| formula | case | theory | remark | result |
|---|---|---|---|---|
| heavily Sn-doped InAlP₂ (P-4m2) with 6.25% substitution on the In sublattice (6.8×10²⁰ cm⁻³) | ordered alloy, periodic array of neutral dopants, at the undoped r2SCAN lattice, no spin-orbit coupling | TASK on r2SCAN geometries | not checked against measurements; its carriers are neither clearly free nor bound | energy of the conduction-band valley at fractional position 0.21 along the Γ→Z line relative to the conduction-band minimum, undoped host 0.108 eV; change on doping of the conduction-band valley energy at 0.21 from Γ to Z relative to EC 0.006 eV; undoped-host energy of the conduction-band valley at R measured from the conduction band minimum 0.103 eV |
| heavily Mg-doped InAlP₂ (P-4m2) with 3.12% substitution on the In sublattice (3.4×10²⁰ cm⁻³) | ordered alloy, periodic array of neutral dopants, at the undoped r2SCAN lattice, no spin-orbit coupling | r2SCAN | not checked against measurements | energy of the conduction-band valley at fractional position 0.21 along the Γ→Z line relative to the conduction-band minimum, undoped host 0.133 eV; change on doping of the conduction-band valley energy at 0.21 from Γ to Z relative to EC -0.004 eV; undoped-host energy of the conduction-band valley at R measured from the conduction band minimum 0.264 eV; change on doping in the energy of the conduction valley at R relative to the band edge 0.005 eV |